Calculated properties

Cs2MnF5 (P4/mmm, #123) by hybrid DFT (HSE06) → maximum site-projected spin moment 3.464 μ_B